First-principles data

With r²SCAN+rVV10, we obtain for Ca8As5S [I-4] an ε2^inter(3 eV) of 11 and an ε2^inter(5 eV) of 8.6.

With DFT-r2SCAN, we obtain for TaNb6Rh [#38] an ε2^inter(3 eV) of 16 and an ε2^inter(5 eV) of 17.

With DFT-r2SCAN, we obtain for Cu6Zn6In [#71] an ε2^inter(0.5 eV) of 49, an ε2^inter(0.75 eV) of 75, an ε2^inter(1 eV) of 85, an ε2^inter(1.25 eV) of 69, an ε2^inter(1.5 eV) of 52 and an ε2^inter(2 eV) of 25.

Calculations on BaSr2Au4 [#122] with DFT-r2SCAN yield an ε2^inter(0.5 eV) of 50, an ε2^inter(0.75 eV) of 38, an ε2^inter(1 eV) of 21, an ε2^inter(1.25 eV) of 16, an ε2^inter(1.5 eV) of 8.8 and an ε2^inter(2 eV) of 4.2.

Calculations on BaSnGe [#194] with DFT-r2SCAN yield an ε2^inter(3 eV) of 17 and an ε2^inter(5 eV) of 7.2.

Calculations on ScZrGa [#107] with DFT-r2SCAN yield an ε2^inter(0.5 eV) of 58, an ε2^inter(0.75 eV) of 46, an ε2^inter(1 eV) of 33, an ε2^inter(1.25 eV) of 23, an ε2^inter(1.5 eV) of 22 and an ε2^inter(2 eV) of 19.

Calculations on SrRu2Zn2C [P4/mmm] with DFT-r2SCAN yield an ε2^inter(0.5 eV) of 65, an ε2^inter(0.75 eV) of 35, an ε2^inter(1 eV) of 23, an ε2^inter(1.25 eV) of 16, an ε2^inter(1.5 eV) of 9.4 and an ε2^inter(2 eV) of 16.

With DFT-r2SCAN, we obtain for Ir5CuGa4 [P4/mmm] an ε2^inter(3 eV) of 15 and an ε2^inter(5 eV) of 7.2.

Calculations on Ca2Pt4Ge3Sb [#115] with DFT-r2SCAN yield an ε2^inter(0.5 eV) of 54, an ε2^inter(0.75 eV) of 35, an ε2^inter(1 eV) of 35, an ε2^inter(1.25 eV) of 29, an ε2^inter(1.5 eV) of 21 and an ε2^inter(2 eV) of 12.

With DFT-r2SCAN, we obtain for Ag2Bi [#227] an ε2^inter(0.5 eV) of 44, an ε2^inter(0.75 eV) of 38, an ε2^inter(1 eV) of 34, an ε2^inter(1.25 eV) of 28, an ε2^inter(1.5 eV) of 29 and an ε2^inter(2 eV) of 28.

Calculations on Ba4Ag3 [R-3m] with DFT-r2SCAN yield an ε2^inter(3 eV) of 7.2 and an ε2^inter(5 eV) of 3.5.

With r²SCAN+rVV10, we obtain for Hf3CBi2 [Immm] an ε2^inter(3 eV) of 14 and an ε2^inter(5 eV) of 8.9.

With r²SCAN+rVV10, we obtain for In4SbTe3 [#139] an ε2^inter(0.5 eV) of 17, an ε2^inter(0.75 eV) of 5.4, an ε2^inter(1 eV) of 4.8, an ε2^inter(1.25 eV) of 5.2, an ε2^inter(1.5 eV) of 7.7 and an ε2^inter(2 eV) of 19.

With DFT-r2SCAN, we obtain for VFeNiAl [#216] an ε2^inter(0.5 eV) of 2.7, an ε2^inter(0.75 eV) of 33, an ε2^inter(1 eV) of 33, an ε2^inter(1.25 eV) of 26, an ε2^inter(1.5 eV) of 34 and an ε2^inter(2 eV) of 30.

With DFT-r2SCAN, we obtain for Y3Ru2Ir [#123] an ε2^inter(3 eV) of 9.3 and an ε2^inter(5 eV) of 11.

Calculations on CaFeAl9 [#194] with DFT-r2SCAN yield an ε2^inter(3 eV) of 22 and an ε2^inter(5 eV) of 5.9.

Calculations on SrPdPtIn2 [#129] with DFT-r2SCAN yield an ε2^inter(3 eV) of 6.7 and an ε2^inter(5 eV) of 5.1.

Calculations on Pa7Tl [Fm-3m] with DFT-r2SCAN yield an ε2^inter(3 eV) of 18 and an ε2^inter(5 eV) of 13.

Calculations on Zr9Mo4S [P63/mmc] with DFT-r2SCAN yield an ε2^inter(3 eV) of 18 and an ε2^inter(5 eV) of 10.

With DFT-r2SCAN, we obtain for Fe2Ga3 [P-3m1] an ε2^inter(3 eV) of 17 and an ε2^inter(5 eV) of 12.

With DFT-r2SCAN, we obtain for HfTa2Sn [#11] an ε2^inter(0.5 eV) of 64, an ε2^inter(0.75 eV) of 38, an ε2^inter(1 eV) of 26, an ε2^inter(1.25 eV) of 21, an ε2^inter(1.5 eV) of 25 and an ε2^inter(2 eV) of 20.

With DFT-r2SCAN, we obtain for NiPdCu2 [#123] an ε2^inter(0.5 eV) of 66, an ε2^inter(0.75 eV) of 42, an ε2^inter(1 eV) of 54, an ε2^inter(1.25 eV) of 40, an ε2^inter(1.5 eV) of 30 and an ε2^inter(2 eV) of 18.

Calculations on Hf2Pt2CuZn [#72] with DFT-r2SCAN yield an ε2^inter(0.5 eV) of 64, an ε2^inter(0.75 eV) of 48, an ε2^inter(1 eV) of 33, an ε2^inter(1.25 eV) of 31, an ε2^inter(1.5 eV) of 26 and an ε2^inter(2 eV) of 24.

With DFT-r2SCAN, we obtain for Ca2CuZn5 [#63] an ε2^inter(3 eV) of 5.6 and an ε2^inter(5 eV) of 3.9.

Calculations on CuGe2Te4 [#111] with r²SCAN+rVV10 yield an ε2^inter(0.5 eV) of 2.6, an ε2^inter(0.75 eV) of 1.3, an ε2^inter(1 eV) of 4.8, an ε2^inter(1.25 eV) of 8.0, an ε2^inter(1.5 eV) of 9.4 and an ε2^inter(2 eV) of 15.

Calculations on Sc8Ge3SiTe4 [#166] with DFT-r2SCAN yield an ε2^inter(0.5 eV) of 4.3, an ε2^inter(0.75 eV) of 8.6, an ε2^inter(1 eV) of 15, an ε2^inter(1.25 eV) of 19, an ε2^inter(1.5 eV) of 20 and an ε2^inter(2 eV) of 14.

With DFT-r2SCAN, we obtain for ZrFeIr4Zn2 [P4/mmm] an ε2^inter(3 eV) of 25 and an ε2^inter(5 eV) of 10.

With DFT-r2SCAN, we obtain for V2Cr3 [#139] an ε2^inter(3 eV) of 32 and an ε2^inter(5 eV) of 9.4.

Calculations on CaLaZnSi3 [#69] with DFT-r2SCAN yield an ε2^inter(0.5 eV) of 60, an ε2^inter(0.75 eV) of 37, an ε2^inter(1 eV) of 28, an ε2^inter(1.25 eV) of 25, an ε2^inter(1.5 eV) of 17 and an ε2^inter(2 eV) of 9.1.

With DFT-r2SCAN, we obtain for CaAg2Zn9 [R-3m] an ε2^inter(0.5 eV) of 81, an ε2^inter(0.75 eV) of 54, an ε2^inter(1 eV) of 68, an ε2^inter(1.25 eV) of 54, an ε2^inter(1.5 eV) of 38 and an ε2^inter(2 eV) of 28.

Calculations on Rb2CrCl4 [#139] with r²SCAN+U+rVV10 yield an ε2^inter(3 eV) of 0.06 and an ε2^inter(5 eV) of 0.51.

Calculations on La2Rh3ZnP4 [P-4m2] with DFT-r2SCAN yield an ε2^inter(3 eV) of 12 and an ε2^inter(5 eV) of 9.3.